{"compound": "tetragonal SrB₄(201) surface", "space_group": "P4/mbm", "method": "r2SCAN+rVV10", "workfunction [eV]": 2.60}